Calculated properties

Task: estimate the r²SCAN result for Ta<sub>4</sub>V<sub>2</sub>Ni<sub>16</sub>Ge<sub>7</sub> (I4/mmm, tetragonal).
Answer: net magnetic moment μ 0.00 μB/atom

Q: What does a learned potential, on slabs that it relaxed and DFT didn't give for Fe28Ga5Te8 (P4/m)?
A: The weighted surface energy ⟨γ⟩ from the Wulff construction (slabs optimised with an ML potential, not with DFT) is 0.84 J m⁻², the relative area of the predominant {hkl} family on the equilibrium crystal shape (ECS), from MLIP-optimized slabs without DFT reoptimization is 64 %, the flatness of the Wulff construction from slabs optimized with a machine-learned interatomic potential and not with DFT is 1, the Wulff shape elongation (MLIP-relaxed slabs, no DFT relaxation) is 1.52 and the equilibrium morphology sphericity (slabs optimised by ML potential, not by DFT) is 0.87.

Task: estimate the r²SCAN result for Ti<sub>6</sub>CO<sub>2</sub> (P-31m, trigonal).
Answer: mean atomic volume 12.4 Å³ per atom

Task: estimate the r²SCAN result for V<sub>5</sub>B<sub>6</sub> (I4<sub>1</sub>/amd, tetragonal).
Answer: shear elastic modulus 252 GPa and Young's modulus (Y) 587 GPa

Q: What does HSE06 give for Ti<sub>7</sub>O<sub>11</sub>N<sub>2</sub> (C2/m, monoclinic)?
A: The calculated energy band gap is 2.44 eV.

Q: What does r²SCAN give for the (110) surface of Ba3BN3 (P4/mmm)?
A: The γ<sub>surf</sub> is 0.37 J m⁻².

Task: estimate the r²SCAN result for ZrNi<sub>2</sub>P<sub>2</sub> (I4/mmm, tetragonal).
Answer: net magnetic moment μ 0.00 μB/atom

Task: estimate the r²SCAN result for Mg<sub>15</sub>Te<sub>4</sub>Se<sub>11</sub> (P-3m1, trigonal).
Answer: enthalpy of formation -1.31 eV per atom

Q: What does r2SCAN+rVV10 give for the (211) surface of TlInCl<sub>2</sub> (Fm-3m, cubic)?
A: The γ<sub>surf</sub> is 0.29 J m⁻².

In the lab, KCuSnSe3 (C2/c) shows a band gap of 1.04 eV.
Task: estimate the HSE06 result for KCuSnSe<sub>3</sub> (C2/c, monoclinic).
Answer: calculated energy band gap 0.90 eV

Task: estimate the HSE06 result for SrCa<sub>2</sub>N<sub>2</sub> (C2/m, monoclinic).
Answer: calculated energy band gap 1.81 eV

Task: estimate the GGA-PBEsol result for Pt<sub>3</sub>PbSn<sub>5</sub> (Imm2, orthorhombic).
Answer: incompressibility 102 GPa

Q: What does r2SCAN+rVV10 give for the (101) surface of LuGeSe<sub>3</sub> (P2<sub>1</sub>/c, monoclinic)?
A: The γ<sub>surf</sub> is 0.49 J m⁻².

Task: estimate the r2SCAN+U+rVV10 result for the (010) surface of CsMoReO<sub>7</sub> (Cc, monoclinic).
Answer: γ<sub>surf</sub> 0.22 J m⁻²

Q: What does band alignment in G0W0 (on r2SCAN's bands) give for the (131) surface of PbTiSnO<sub>6</sub> (P2<sub>1</sub>/c, monoclinic) (remark: about 0.3 eV less on a face of like energy)?
A: The ionisation energy of the most stable surface (G₀W₀) is 8.72 eV and the E<sub>vac</sub> − E<sub>CBM</sub> (G_0W_0) is 5.83 eV.

Task: estimate the HSE06 result for Rb<sub>2</sub>Zn<sub>2</sub>ThSe<sub>3</sub>S<sub>2</sub> (Cmcm, orthorhombic).
Answer: calculated smallest direct band-gap energy E<sub>g</sub>,dir 2.23 eV and calculated band gap with SOC 2.17 eV

Q: What does r²SCAN give for the (0001) surface of Ni<sub>2</sub>GaSb<sub>2</sub> (P-3m1, trigonal) (non-spin-polarized)?
A: The γ<sub>surf</sub> is 0.08 J m⁻².

Q: What does r²SCAN give for LiCu<sub>2</sub>Mg<sub>2</sub>Be<sub>2</sub>Al<sub>3</sub>S<sub>10</sub> (P2<sub>1</sub>, monoclinic)?
A: The electron density-of-states effective mass is 0.42 mₑ, the hole DOS mass is 5.70 mₑ, the smallest vertical gap to the next band up among states near the conduction band edge is 0.12 eV, the m*<sub>e</sub> along the lightest axis is 0.36 mₑ, the m*<sub>e</sub> along the heaviest axis is 0.52 mₑ and the absolute CBM offset between spin channels is 0.00 eV.

Task: estimate the HSEsol result for Cs20As4PoS15F8 (Cm).
Answer: calculated band gap with SOC 2.20 eV, density ρ 3.68 g cm⁻³ and decomposition energy (negative if stable) 66 meV/atom

Q: What does vdW-DF-cx give for WAsS (R-3m, rhombohedral)?
A: The net magnetic moment μ is 0.00 μB/atom.

Task: estimate the r2SCAN+U result for MnP2O7 (Cmcm).
Answer: max. atomic moment 2.53 μB, magnetisation μ<sub>0M</sub> 0.00 T and energy of the lowest non-ferromagnetic order relative to the ferromagnetic state -8 meV per magnetic atom

Q: What does r2SCAN+rVV10 give for K2BiS2 (P21/c)?
A: The mean atomic volume is 32.2 Å³ per atom.

Q: What does r²SCAN give for the (010) surface of LuZr<sub>2</sub>NiPt<sub>2</sub>Sn<sub>2</sub>Bi (C222<sub>1</sub>, orthorhombic) (non-spin-polarized)?
A: The γ<sub>surf</sub> is 1.58 J m⁻².

Q: What does r²SCAN give for ZnAlAsS (R3m, rhombohedral)?
A: The mean atomic volume is 21.3 Å³ per atom.